{"formula": "β-trisilicon tetranitride", "case": "C_{Si}–Hᵢ center, in the q = +1 charge state", "xc": "r2SCAN meta-GGA", "remark": "such values missed their lab check", "initial-state Si 2p binding-energy shift from the perfect crystal (one atom 3.2 Å from the defect's centre) [eV]": 0.97, "initial-state Si 2p binding-energy shift from the perfect crystal (one atom 3.3 Å from the defect's centre) [eV]": 0.77, "initial-state Si 2p binding-energy shift from the perfect crystal (one atom 3.5 Å from the defect's centre) [eV]": 0.70}
{"formula": "quartz (silicon(IV) oxide)", "sg": "P3₂21", "case": "Auᵢ center, in the q = +1 charge state", "xc": "r2SCAN meta-GGA", "remark": "such values missed their lab check; the frozen core may make Si's shifts 10 to 20% too large", "initial-state Si 2p binding-energy shift from the perfect crystal (mean over 2 atoms 2.9 Å from the defect's centre, the lower in value of 2 sorts there) [eV]": 1.28, "initial-state Si 2p binding-energy shift from the perfect crystal (mean over 2 atoms 2.9 Å from the defect's centre, the higher in value of 2 sorts there) [eV]": 1.39, "initial-state Si 2p binding-energy shift from the perfect crystal (mean over 2 atoms 3.3 Å from the defect's centre) [eV]": 0.91}
{"formula": "Si2N2O", "sg": "Cmc21", "case": "F on O's site next to P on Si's site, charge 0", "xc": "r2SCAN meta-GGA", "remark": "such values missed their lab check; the frozen core may make Si's shifts 10 to 20% too large", "initial-state Si 2p binding-energy shift from the perfect crystal (one atom 5.3 Å from the defect's centre) [eV]": -0.12}
{"formula": "4H-carborundum", "sg": "P6₃mc", "case": "P_{Si}–Cᵢ center, 4H structure, charge state -1, at the silicon site coordinated by 4 carbon atoms at 1.89 to 1.90 Å", "xc": "r2SCAN meta-GGA", "remark": "such values missed their lab check; the frozen core may make Si's shifts 10 to 20% too large", "initial-state Si 2p binding-energy shift from the perfect crystal (one atom 2.3 Å from the defect's centre) [eV]": -0.57, "initial-state Si 2p binding-energy shift from the perfect crystal (one atom 2.7 Å from the defect's centre) [eV]": -0.58, "initial-state Si 2p binding-energy shift from the perfect crystal (one atom 2.8 Å from the defect's centre) [eV]": -0.65, "initial-state Si 2p binding-energy shift from the perfect crystal (one atom 3.1 Å from the defect's centre) [eV]": -0.68, "initial-state Si 2p binding-energy shift from the perfect crystal (mean over 2 atoms 3.2 Å from the defect's centre) [eV]": -0.51, "initial-state Si 2p binding-energy shift from the perfect crystal (mean over 2 atoms 3.6 Å from the defect's centre) [eV]": -0.31}
{"formula": "elemental silicon", "case": "In_{Si}–Pt_{Si} center, in the q = +1 charge state", "xc": "r2SCAN meta-GGA", "remark": "such values missed their lab check; one k-point can split like atoms by about 0.3 eV; the frozen core may make Si's shifts 10 to 20% too large", "initial-state Si 2p binding-energy shift from the perfect crystal (mean over 2 atoms 3.0 Å from the defect's centre, the lower in value of 2 sorts there) [eV]": 0.56, "initial-state Si 2p binding-energy shift from the perfect crystal (one atom 3.0 Å from the defect's centre, the higher in value of 2 sorts there) [eV]": 0.64, "initial-state Si 2p binding-energy shift from the perfect crystal (mean over 3 atoms 3.2 Å from the defect's centre) [eV]": 0.03, "initial-state Si 2p binding-energy shift from the perfect crystal (mean over 5 atoms 4.0 Å from the defect's centre) [eV]": 0.30, "initial-state Si 2p binding-energy shift from the perfect crystal (mean over 3 atoms 4.8 Å from the defect's centre) [eV]": 0.27, "initial-state Si 2p binding-energy shift from the perfect crystal (mean over 3 atoms 4.9 Å from the defect's centre) [eV]": 0.22}
{"formula": "zinc-blende SiGe", "sg": "F-43m", "case": "Re on Si's site, an ordered alloy, charge -1", "xc": "r2SCAN meta-GGA", "remark": "such values missed their lab check; one k-point can split like atoms by about 0.3 eV; the frozen core may make Si's shifts 10 to 20% too large", "initial-state Si 2p binding-energy shift from the perfect crystal (mean over 12 atoms 3.9 Å from the defect's centre) [eV]": -0.33}
{"formula": "HfSiO4", "sg": "I41/amd", "case": "vacancy of O, charge 0", "xc": "r2SCAN meta-GGA", "remark": "such values missed their lab check; the frozen core may make Si's shifts 10 to 20% too large", "initial-state Si 2p binding-energy shift from the perfect crystal (one atom 1.4 Å from the defect's centre) [eV]": -0.54, "initial-state Si 2p binding-energy shift from the perfect crystal (one atom 3.3 Å from the defect's centre) [eV]": 0.04, "initial-state Si 2p binding-energy shift from the perfect crystal (one atom 3.9 Å from the defect's centre) [eV]": 0.17}